harmonic transition-state theory on rev-vdW-DF2 run on surface step RuCl2(CO)3* + AlH3* → RuCl(CO)3* + AlH3Cl* on the Al/Ru-terminated (110) face of RuAl (remark: this method missed its lab check on barriers; a much lower path may exist; the path's real top is probably higher; only an estimate, as no saddle converged) finished: base-10 logarithm of the per-site forward rate constant in s⁻¹ at 200 °C and unit coverages = -11.0, base-10 logarithm of the per-site forward rate constant in s⁻¹ at 300 °C and unit coverages = -6.8, base-10 logarithm of the per-site forward rate constant in s⁻¹ at 400 °C and unit coverages = -3.8, log10 of the reverse rate constant in s⁻¹ at 300 °C, per site at unit coverages = -9.6